Calculated properties

crystal	space group	functional	remark	ΔH_mix relative to PtF3 (R-3c) and NiF3 (R-3c) [meV/atom]
NiPtF6	R-3	PBEsol+SOC	doubtful: it includes the strain energy of another functional's geometry	-148.9